First-principles data

Within RPBE on r2SCAN geometries, Ru-site Cu at the energy barrier top for 1/3[-12-10] shear on (10-10) in Ru (elemental ruthenium) (P63/mmc) (remark: not checked against measurements; the reference site may not be converged) is found to have a segregation energy at the site closest to the fault plane (negative = bound) of -0.265 eV and a segregation energy at the lowest-energy site near the fault (negative = bound) of -0.355 eV.